hexagonal B6HfNbSc in #187; rSCAN (remark: doubtful: it includes the strain energy of another functional's geometry); energy of mixing from Sc2NbB6 and Hf2NbB6 in the P6/mmm structure -30.62 meV/atom